Calculated properties

formula, symmetry, system, method, E_surf [J/m^2]
MoSi2-type Ti2Pd, I4/mmm, "(100) surface, 6.2 Å film", PET-OMat-S (machine-learned potential), 1.91